Simulation summary

| Formula | Space group | System | Method | Remark | Result |
|---|---|---|---|---|---|
| Na2PS3 | C2/m | neutral Na vacancy (site 2 of 2), 36-atom cell, from the pure elements | r2SCAN+D3(BJ)-ATM | doubtful: it includes the strain energy of another functional's geometry | energy of formation 3.64 eV |
| ZrTi5N6 | C2/m | - | DFT (PBEsol) | without LO-TO splitting | maximum zone-center phonon frequency (no LO-TO splitting) 631 cm^-1 |
| hexagonal K$_3$P | P6$_3$/mmc, #194 | (0001)-oriented surface, 15.2 Å film | DFT (PBEsol) | doubtful: it includes the strain energy of another functional's geometry | γ$_{surf}$ 0.24 J m-2 |
| monoclinic Li$_2$GaAlO$_4$ | C2/m, #12 | - | revPBE+D3(BJ) | - | hole effective mass (harmonic mean over directions) 1.159 m_0 |
| tetragonal LiAg | I4$_1$/amd, #141 | - | PBE+D4 | - | density of states N(E) averaged over approximately E$_F$ ± 0.2 eV 0.323 states/eV per atom; ⟨v$_F$⟩ 8.855 10⁵ m/s |
| O3-NaCoO$_2$ | - | (11$\bar{2}$0)-oriented surface, 7.3 Å film | revPBE | - | WF 2.91 eV |
| FeB-type HfSi | Pnma, #62 | (100)-oriented surface, 13.6 Å film | DFT-LDA | - | density of states N(E) averaged over approximately E$_F$ ± 0.2 eV 0.508 states/eV per atom |
| rhombohedral ordered Sc$_{0.5}$Ga$_{0.5}$N | R$\bar{3}$m, #166 | - | PET-OMAD-S (machine-learned potential) | - | average volume per atom 10.3 Å³/atom |
| tetragonal Mn2As | P4/nmm | (001) surface, 19.0 Å film | DFT (PBE) | - | γ$_{surf}$ 1.21 J m-2 |
| monoclinic Sn$_7$ZnO$_8$ | Cm, #8 | - | SevenNet-0+D3(BJ) (machine-learned potential) | - | Hill-averaged shear modulus G$_H$ 15.32 GPa; E$_{Hill}$ 37.89 GPa; Poisson's ratio (Hill) 0.237 |
| orthorhombic Ir$_2$Co$_3$ | Immm, #71 | (001)-oriented surface, 19.4 Å film | DFT (PBE) | - | WF 4.87 eV |
| HfZrS4 | P21/c | (010) surface, 12.5 Å film | DFT (PBEsol) | - | calculated min. direct gap 0.914 eV |
| TaMo7N8 | P3m1 | neutral N vacancy (site 4 of 4), 32-atom cell | DFT (PBE) | - | average nearest-neighbor outward relaxation at the defect site 0.035 angstrom; maximum displacement of a host atom from its unrelaxed position 0.109 angstrom |
| SnGeSiN4 | Pm | neutral Ge-on-Sn antisite (site 1 of 2), 28-atom cell | HSE06@PBE | - | calculated maximum gap around the Fermi energy 3.103 eV; calculated E$_{gap}$ (HOMO-LUMO) 3.103 eV |
| Ti3AlN4 | P3m1 | (11-20) surface, 6.4 Å film | rev-vdW-DF2 | doubtful: it includes the strain energy of another functional's geometry | γ$_{surf}$ 1.84 J m-2 |
| rhombohedral BiSbTe$_3$ | R3m, #160 | two-dimensional (2D) nanosheet, 3 layers | PBE+D3(BJ) | - | electron band mass 0.09 m_0 |